When FeCuN (space group P4/nmm) (8 GPa) is calculated with DFT-r2SCAN, the unit-cell edge length a is 2.798 angstrom, the unit-cell edge length c is 7.559 angstrom, the ρ is 7.487 g/cm³, the average nearest-neighbor distance ⟨d_NN⟩ is 1.961 angstrom, the distance from iron to the closest atom in its first coordination shell is 1.979 angstrom and the longest Fe–X distance (X = first-shell neighbor) is 2.166 angstrom.
We ran DFT-r2SCAN on magnesium boron nitride (space group P4/mmm) ((001) plane strained biaxially by -1.6%) and found that its unit-cell edge length a is 3.028 angstrom, its unit-cell edge length c is 7.894 angstrom, its ρ is 2.885 g/cm³, its average nearest-neighbor distance ⟨d_NN⟩ is 1.748 angstrom, its distance from magnesium to the closest atom in its first coordination shell is 2.027 angstrom and its longest Mg–X distance (X = first-shell neighbor) is 2.218 angstrom. Experimentally, Mg3BN3 (tetragonal, high-pressure phase) has a density of 2.8 g/cm³ (calculated from lattice parameters).
When GaAl2Sb3 (space group P3m1) (4 GPa) is calculated with DFT-r2SCAN, the unit-cell edge length a is 4.272 angstrom, the unit-cell edge length c is 10.46 angstrom, the ρ is 4.914 g/cm³, the average nearest-neighbor distance ⟨d_NN⟩ is 2.611 angstrom, the distance from aluminum to the closest atom in its first coordination shell is 2.615 angstrom and the longest Al–X distance (X = first-shell neighbor) is 2.624 angstrom.
We ran DFT-HSE06 on Mg2NiO3 (space group P-3m1) and found that its unit-cell edge length a is 2.972 angstrom, its unit-cell edge length c is 7.221 angstrom, its ρ is 4.669 g/cm³, its average nearest-neighbor distance ⟨d_NN⟩ is 2.091 angstrom and its Ni–neighbour distance averaged over the 6 closest atoms is 2.099 angstrom.